First-principles data

ZnInGaO4 (R3m), Sc-on-Ga substitution, ordered cell, neutral defect; HSE; Sc-O bond length (3 nearest O atoms): 2.00 Å; radial force constant kr between Sc and each of its 3 nearest O neighbours: 9.2 eV/Å²; Sc–O distance (4th to 5th nearest O atoms): 2.07 Å; radial spring constant between scandium and the 4th to 5th closest oxygen atoms: 5.2 eV/Å²